First-principles data

Ca2Pd3Sb2(100) [C2/m, #12], 14.9 Å film by r2SCAN+SOC => calculated band-gap energy 0.00 eV
MnNiSTe [R3m, #160], nanosheet, 3 layers by rVV10 => electronic density of states near the Fermi level (within about 0.2 eV) 0.560 states/eV per atom, electron spin polarization in an energy window around EF 36.38 %, maximum atom-resolved spin moment 3.550 μB
SrPdTe(11-20) [P-6m2, #187], 9.2 Å film by DFT-PBEsol => E_vac − E_VBM 3.80 eV
Au3VSe4 [P-43m, #215] by hybrid DFT (HSE06) => heat of formation -0.32 eV/atom
aluminum(10-10) [R-3m, #166], 10.7 Å film by DFT (r2SCAN) => mean nearest-neighbour (NN) spacing 2.781 Å, film thickness measured between the outermost atomic centers 9.668 Å, shortest interatomic distance 2.715 Å
Hf2Co3Al(10-10) [P6_3/mmc, #194], 4.3 Å film by DFT-PBEsol => surface energy σ 2.65 J m-2
PdZnF6(11-20) [R-3, #148], 7.5 Å film by DFT (r2SCAN) => EA 8.24 eV
Zn5S2Te3 [I-4m2], (100) surface, 4.1 Å film by DFT (r2SCAN) => surface energy σ 0.29 J m-2
Rb2NbF6 [P-3m1] by DFT (LDA) => electronic density of states near the Fermi level (within about 0.4 eV) 0.883 states/eV per atom
HfSn4S9Se [Cm, #8] by HSE06+D3(BJ) => calculated band-gap energy 1.43 eV
AgInSO [P2/m, #10] by DFT-PBEsol => ω_max(Γ) of the simulation cell 490.1 1/cm
WHfTe3S [Cm] by DFT (LDA) => electronic density of states near the Fermi level (within about 0.4 eV) 0.602 states/eV per atom